* monoclinic Lu4O3S3 (Cm, #8): revPBE+D3(BJ) electron effective mass 1.18 m_e
* orthorhombic Ge2N2O (Cmc2_1, #36), -3.6% equibiaxial strain in (100), other strain components zero: LDA electron effective mass 0.33 m_e
* trigonal Mo3SeTe7W (P3m1, #156), -1.5% (0001) biaxial strain: rev-vdW-DF2 (remark: doubtful) electron effective mass 0.50 m_e
* Al2PAs (R3m), at 1.5 GPa: PBEsol lowest optical phonon at the zone centre (negative if imaginary) 82.68 cm⁻¹